{"compound": "a-InGaZnO4", "system": "Zn atom (bonded to 4 O and 1 H; to 4 O without the defect; 1.88 Å from the defect) at an O vacancy holding one H (charge -1; as H on metal; the missing O was bonded to 1 In, 1 Ga and 1 Zn; nearest metals Ga at 1.8 Å, Zn at 2.1 Å, In at 2.6 Å, Zn at 2.7 Å and Zn at 3.3 Å)", "method": "HSE06 on r2SCAN geometries", "remark": "such values missed their lab check; a learned potential made the glass; it may ionize in a larger cell; metals trap two of the electrons, and in HSE06 such forms are almost never as stable as charge +1; includes a lasting rearrangement of the glass", "C_Q(⁶⁷Zn) [MHz]": 31.6}